DFT results

Formula & Symmetry & System & Theory & Remark & Result \\
\hline
atomic H adsorbed on Ru(0001) precovered with 1.9 dmbd per nm² & - & 1.59 nm² cell, dmbd: 2,3-dimethylbutadiene & rev-vdW-DF2 & - & net Bader charge of the adsorbate -0.28 e; ΔWF on adsorption 0.07 eV; highest-frequency harmonic mode of the adsorbate 1097 cm^-1 \\
wurtzite Al₀.₇₅Sc₀.₂₅N with Ca on 4.17% of the cation sites and O on 4.17% of the anion sites & - & zero stress, one Al₃₄Sc₁₂Ca₂N₄₆O₂ special quasirandom structure (SQS), single-domain & hybrid DFT (HSE06) & not checked against measurements & stiffness tensor element c11 314 GPa; stiffness tensor element c12 144 GPa; stiffness tensor element c13 126 GPa; stiffness tensor element c33 233 GPa; stiffness tensor element c44 102 GPa \\
amorphous InGaZnO4 & - & O atom (bonded to 1 In, 1 Ga and 1 Zn at 1.84 to 2.13 Å), defect-free, quenched sample 8 & DFT (r2SCAN) & such values missed their lab check; a learned potential made the glass; the sign means little, as η is near 1 & ¹⁷O quadrupolar coupling constant C_Q 3.48 MHz; asymmetry parameter η of the electric field gradient tensor 0.90 \\
otherwise H-covered Si(001) with a (2×1) reconstruction & - & reaction SiHCl* → Si* + HCl(g) (elimination from an adsorbed fragment; the group's Cl leaves with one of its own H atoms) bridging the two atoms of one dimer (Si and Si), 2.36 nm² supercell & transition-state theory on RPBE//r2SCAN+rVV10 & not checked against measurements & log10[k(400 °C)/s⁻¹] -3.4; log10[k(600 °C)/s⁻¹] 0.6; log10[k(800 °C)/s⁻¹] 3.1; log10[k(1000 °C)/s⁻¹] 4.8 \\
second transition state in the aqueous cleavage of the Si-Si bond of Si(SiH3)2(OH)-SiH3 (a cluster model of silicon) by HF2⁻ & - & 2 further explicit waters, etchant at 1 mol/L, associative path; at this point: Si-Si breaks & B3LYP-D4/C-PCM & - & length of the Si–Si bond to the leaving group 3.751 Å; imag. freq. (abs. value) 49 cm^-1 \\
cubic platinum (Pt) & Fm3̄m, cubic & oxygen hopping between interstitial positions, path: the lowest for long-range travel & RPBE & the same calculation in PBEsol missed its lab check & migration volume ΔV_m = ∂E_m/∂P 1.3 Å3; biaxial strain sensitivity of the activation energy for migration, (111) plane, tension positive, signed minimum over orientations -15 meV/%; biaxial strain sensitivity of the activation energy for migration, (111) plane, tension positive, signed maximum over orientations -14 meV/%; minimum strain derivative of the migration barrier over orientations, uniaxial stress along [100] (tensile strain positive) -32 meV/%; highest change in migration barrier per unit tensile strain over all orientations, uniaxial stress along [100] 54 meV/% \\
gas-phase reaction Ta(OMe)5 + H2S → Ta(OMe)4(SH) + MeOH & - & - & PBE0-D3(BJ) & - & magnitude of the imaginary frequency at the transition state 581 cm^-1; S-H distance of the breaking bond at the TS 1.505 Å; Ta-O distance of the breaking bond at the TS 2.086 Å; O···H separation in the TS structure for the nascent bond 1.390 Å; Ta···S separation in the TS structure for the nascent bond 2.849 Å \\
wurtzite AlN with Ti on 2.08% of the cation sites and C on 2.08% of the anion sites & - & zero stress, one Al₄₇TiCN₄₇ special quasirandom structure (SQS), single-domain & hybrid DFT (HSE06) & not checked against measurements & stiffness tensor element c11 402 GPa; stiffness tensor element c12 142 GPa; stiffness tensor element c13 111 GPa; stiffness tensor element c33 370 GPa; stiffness tensor element c44 121 GPa \\